DFT results

According to r²SCAN+rVV10, CsRaF<sub>3</sub> (space group R3c) has a net magnetic moment μ of 0.0 μB/atom. According to r²SCAN+rVV10, Gd<sub>2</sub>S<sub>3</sub> (space group I-42d) has a net magnetic moment μ of 0.0 μB/atom. Measurements on LaFeO3 (orthorhombic perovskite, Pnma) find a saturation moment per atom of 0.0088 μB (single crystal, in a saturating field, weak ferromagnetic moment of canted antiferromagnet). According to DFT (r2SCAN), rhombohedral LaFeO<sub>3</sub> has a net magnetic moment μ of 0.0 μB/atom. According to DFT (r2SCAN), ScNiAs (space group F-43m) has a net magnetic moment μ of 0.0 μB/atom.